Sc2Ti6N7 [Fm-3m], (100) surface; DFT-PBEsol; surface formation energy 1.62 J/m^2
silicon phosphide [R3m, rhombohedral]; DFT-r2SCAN; density 2.29 g cm⁻³; cohesion energy 4.21 eV/atom; vs measured: SiP (Cmc21): density 2.4 g/cm³ (powder)
K5TlBi4Se2S8 [R-3m, rhombohedral]; r2SCAN+rVV10; mean atomic volume 27.1 Å3/atom
In2GaO4(OH) [Pmn2_1, orthorhombic]; a learned potential, on slabs that it relaxed and DFT didn't; average surface energy of the equilibrium crystal shape from slabs relaxed with a machine-learned potential rather than DFT 1.01 J/m^2; fractional contribution of the dominant facet family to the Wulff surface area, using MLFF-relaxed rather than DFT-relaxed slabs 51 %; flatness of the equilibrium crystal shape from slabs relaxed with a machine-learning potential rather than DFT 2.13; elongation of the equilibrium crystal shape from slabs relaxed with a machine-learned potential rather than DFT 1.08; sphericity of the equilibrium crystal shape from slabs relaxed with a machine-learning potential rather than DFT 0.81